First-principles data

Within r2SCAN with independent particles and G0W0's gap, Ta2O3Cl3 (space group Amm2) (gap: G0W0, wavelength: 419, thickness: 500) is found to have an absorption coefficient at 419 nm of 1.36 per μm, a theoretical maximum solar cell efficiency for a film 500 nm thick of 3.6 % and an electronic contribution to the relative permittivity at the independent-particle level of 3.52.